First-principles data

[transition-state theory on rev-vdW-DF2//r2SCAN+rVV10] otherwise unpassivated GaN(10-10) surface, reaction OH* + H* → O* + H2(g) (elimination from an adsorbed fragment; the group's H leaves with the other site's H, and its O atom bonds to that site) at two bonded surface atoms (Ga-OH and N-H), lateral cell area of 1.32 nm² (remark: not checked against measurements): log10 of the rate constant of crossing the barrier in s⁻¹ (700 °C) = -9.5, log10 of the rate constant of crossing the barrier in s⁻¹ (900 °C) = -5.7, log10 of the rate constant of crossing the barrier in s⁻¹ (1100 °C) = -3.0
[transition-state theory on rev-vdW-DF2//r2SCAN+rVV10] TiN(100) clean surface, reaction SiHCl3 → SiHCl2* + Cl* (dissociative adsorption), lateral cell area of 1.16 nm² (remark: r2SCAN+rVV10 missed its lab check on barriers): log10 of the rate constant of crossing the barrier in s⁻¹ (from the adsorbed state, 100 °C) = 8.3, log10 of the rate constant of crossing the barrier in s⁻¹ (from the adsorbed state, 200 °C) = 9.3, log10 of the rate constant of crossing the barrier in s⁻¹ (from the adsorbed state, 300 °C) = 10.0, log10 of the rate constant of crossing the barrier in s⁻¹ (from the adsorbed state, 400 °C) = 10.5
[transition-state theory on RPBE//r2SCAN+rVV10] hydroxylated cubic bixbyite Y2O3(111) with 3.1 bridging OH groups per nm², reaction O-Y(MeCp)2* + H2O → O-Y(MeCp)(OH)* + MeCpH (co-reactant's ligand exchange; following O-H* + Y(MeCp)3 → O-Y(MeCp)2* + MeCpH; the grafted Y is bonded to one O and one OH of the surface), lateral cell area of 1.94 nm² (remark: r2SCAN+rVV10 missed its lab check on barriers; the barrier may be largely the molecule's release from another site): log10 of the rate constant of crossing the barrier in s⁻¹ (from the adsorbed state, 400 °C) = 7.8
[transition-state theory on r2SCAN+rVV10] β-Si3N4(0001) with a mixed termination of 6.0 NH2 nm⁻² and 6.0 NH nm⁻², etch step (*N)2(*NH)GeF + HCl(g) → (*N)2GeClF···*NH2 (HCl adding across the Ge-N back bond (to *NH); Ge in place of the reacting Si atom), 1.50 nm² slab model (remark: this method missed its lab check on barriers; a higher saddle may lie on the way; a proton is already shared or passed in the adsorbed state): log10 of the rate constant of crossing the barrier in s⁻¹ (from the adsorbed state, 25 °C) = -6.7, log10 of the rate constant of crossing the barrier in s⁻¹ (from the adsorbed state, 250 °C) = 1.8, log10 of the rate constant of crossing the barrier in s⁻¹ (from the adsorbed state, 600 °C) = 6.4
[transition-state theory on HSE06-D3(BJ)//r2SCAN+rVV10 with a ωB97M-V cluster correction] (101) surface of α-cristobalite SiO2 with 4.9 Q³ silanols per nm², reaction O-SiCl3* + N2H4 → O-SiCl2(NHNH2)* + HCl (co-reactant's ligand exchange; following O-H* + SiCl4 → O-SiCl3* + HCl; the grafted Si is bonded to one O of the surface), lateral cell size 1.63 nm² (remark: r2SCAN+rVV10 missed its lab check on barriers; a lower path may exist; the products lie above the transition state): log10 of the rate constant of crossing the barrier in s⁻¹ (from the adsorbed state, 400 °C) = 6.7
[transition-state theory on HSE06-D3(BJ)//r2SCAN+rVV10] hydrogen-terminated germanium (111) with one Ge-H bond per top-layer atom, etch step (*Ge)SiH(OH)2 → *GeH + Si(OH)2(g) (Si(OH)2 leaving), 1.25 nm² slab model (remark: r2SCAN+rVV10 missed its lab check on barriers; the group first parts from its back bond): log10 of the rate constant of crossing the barrier in s⁻¹ (25 °C) = -25.2, log10 of the rate constant of crossing the barrier in s⁻¹ (250 °C) = -8.8, log10 of the rate constant of crossing the barrier in s⁻¹ (600 °C) = 0.0
[transition-state theory on r2SCAN+rVV10] clean Si(001)-2×1, with its top two layers of Ge, reaction SiH3CH3(g) → SiH2CH3* + H* (dissociative adsorption) at the two atoms of one dimer (bare Ge and bare Ge), 2.36 nm² cell (remark: this method missed its lab check on barriers; a lower path may exist): log10 of the rate constant of crossing the barrier in s⁻¹ (from the adsorbed state, 800 °C) = 9.4, log10 of the rate constant of crossing the barrier in s⁻¹ (from the adsorbed state, 1000 °C) = 9.9
[transition-state theory on ωB97M-V//r2SCAN+rVV10] bare bixbyite In2O3(111), ligand transfer O* + SiF4 → O-SiF3* + F*, which hands F to a top In atom (originally bonded to 5 O), 1.78 nm² cell (remark: not checked against measurements; a higher saddle may lie on the way; the ligand ends on another atom; the saddle covers only a later part of the step): log10 of the rate constant of crossing the barrier in s⁻¹ (from the adsorbed state, 150 °C) = 7.2, log10 of the rate constant of crossing the barrier in s⁻¹ (from the adsorbed state, 250 °C) = 8.4, log10 of the rate constant of crossing the barrier in s⁻¹ (from the adsorbed state, 350 °C) = 9.2